Simulation summary

According to PBEsol, Fe5RuPd4 [Cmmm, No. 65] (-2% biaxial strain parallel to (100)) has an average DOS within approximately ±0.2 eV of the Fermi level of 0.950 states/eV per atom, a spin polarization P close to the Fermi level of -13.15 %, a maximum atom-resolved spin moment of 2.847 Bohr magnetons, an E(ε) − E(0) of 9.052 meV per atom and a mean in-plane normal stress in the tension-positive convention of -5.837 GPa.